| formula | space group | system | functional | remark | b(⁹¹Zr) (axial hf coupling, A∥ = a + 2b) [MHz] |
|---|---|---|---|---|---|
| monoclinic ZrO2 | P21/c | C on O's site next to N on O's site, charge 0, spin 1/2, on the O site with 4 Zr at a mean 2.21 Å and the O site with 3 Zr at a mean 2.09 Å, about C1 symmetry, nucleus: Zr with 5 O at 2.03 to 2.46 Å, 1 C at 2.13 Å and 1 N at 2.15 Å, 2.15 Å from the atom with the most spin | r2SCAN on HSE06 geometries | this charge is never the stable one; the isotropic part lacks core polarization; in a test radical the isotropic part was over 25% off the all-electron value | -0.67 |
| ordered Hf0.5Zr0.5O2 | Pc | substitutional S on the O site (S_O), polar orthorhombic phase, Hf and Zr in alternate (001) planes, charge -1, spin 1/2, on the O site with 1 Hf and 2 Zr at a mean 2.11 Å, about C1 symmetry, nucleus: Zr with 7 O at 2.09 to 2.22 Å, 3.19 Å from the atom with the most spin | DD-PBE0 on HSE06 geometries | hardly checked against measurements for such a metal; the orbital term is left out, and may be large; the isotropic part lacks core polarization | -6.09 |